With DFT (r2SCAN), we obtain for orthorhombic HgCdMgSe3 (space group Imm2) an electron effective mass of 0.11 electron masses.
Calculations on TlAsF4 (space group C2) with WC yield an electron effective mass of 1.52 electron masses.
With WC, we obtain for Mg2Cd2SSe3 (space group P3m1) an electron effective mass of 0.14 electron masses.
Calculations on tetragonal Hg2BeMgS4 (space group I-42m) with GLLB-SC yield an electron effective mass of 0.20 electron masses.
Calculations on CsKTe (space group F-43m) with WC yield an electron effective mass of 0.32 electron masses.
With DFT (r2SCAN), we obtain for tetragonal AlNaCs2Br5F (space group I4mm) an electron effective mass of 0.38 electron masses.
Calculations on trigonal SnRu3Ti2 (space group P-3m1) with DFT (r2SCAN) yield an electron effective mass of 0.77 electron masses.
Calculations on Sr2Sc2O5 (space group C2/m) with DFT (LDA) yield an electron effective mass of 0.91 electron masses.
With mBJ, we obtain for ZnPb2I6 (space group C2/m) an electron effective mass of 0.69 electron masses.
With optB88-vdW, we obtain for trigonal Hf2ZrS3Se3 (space group P3m1) an electron effective mass of 0.57 electron masses.
Calculations on triclinic K2I3Cl (space group P-1) with DFT (r2SCAN) (remark: doubtful) yield an electron effective mass of 1.23 electron masses.
Calculations on SnGe5N8 (space group Pm) with DFT (r2SCAN) yield an electron effective mass of 0.23 electron masses.
Calculations on trigonal In3Na3SeS5 (space group P31m) with DFT (r2SCAN) (remark: doubtful) yield an electron effective mass of 0.51 electron masses.
Calculations on Ba4AsBr2Cl3 (space group Imm2) with DFT (r2SCAN) yield an electron effective mass of 0.52 electron masses.
With DFT (r2SCAN), we obtain for triclinic AlGaCdSeS2Te (space group P1) an electron effective mass of 0.22 electron masses.
Calculations on ZnIn2SiO6 (space group R-3) with DFT (r2SCAN) yield an electron effective mass of 0.26 electron masses.
With PBEsol+D3, we obtain for tetragonal Bi2Sr2Ba2O (space group I4/mmm) an electron effective mass of 0.15 electron masses.
Calculations on Ba3SrAsSbBr2 (space group Pm) with DFT (r2SCAN) (remark: doubtful) yield an electron effective mass of 0.44 electron masses.
With DFT-PBEsol, we obtain for monoclinic KSePS (space group Cc) an electron effective mass of 0.92 electron masses.
With hybrid DFT (HSE06), we obtain for monoclinic ScNa2PS4 (space group P2/m) an electron effective mass of 0.28 electron masses.
Calculations on monoclinic SnCdAg2SeS3 (space group Pm) with HISS yield an electron effective mass of 0.22 electron masses.
Calculations on CaSn2O5 (space group C2/c) with AM05 yield an electron effective mass of 0.30 electron masses.
With DFT (LDA), we obtain for monoclinic Bi2SrBaO2Se3 (space group Cm) (remark: doubtful) an electron effective mass of 0.34 electron masses.
With SOGGA, we obtain for tetragonal BiCa2NaO (space group P4/mmm) an electron effective mass of 0.11 electron masses.
Calculations on monoclinic HgSnBaO2Cl2 (space group Cm) with DFT (r2SCAN) yield an electron effective mass of 1.04 electron masses.
With HISS, we obtain for Ge4SSe2Te (space group C2/m) (remark: doubtful) an electron effective mass of 0.12 electron masses.
Calculations on hexagonal RbBrCl2 (space group P63/mmc) with DFT-PBEsol yield an electron effective mass of 1.26 electron masses.
Calculations on Y4Te3SeS3 (space group C2) with DFT-PBEsol yield an electron effective mass of 0.35 electron masses.
With DFT (r2SCAN), we obtain for orthorhombic SnZnAg2S2Se2 (space group Fmm2) (remark: doubtful: the gap is so narrow that the bands may be inverted) an electron effective mass of 0.08 electron masses.
With r2SCAN+D3(BJ)-ATM, we obtain for rhombohedral RhNaS2 (space group R-3m) an electron effective mass of 0.40 electron masses.
Calculations on monoclinic NbTaY2O8 (space group P2) with r2SCAN+rVV10 yield an electron effective mass of 3.64 electron masses.
With r2SCAN+SOC, we obtain for rhombohedral SnPbAg2Cl6 (space group R3) (remark: doubtful) an electron effective mass of 1.99 electron masses.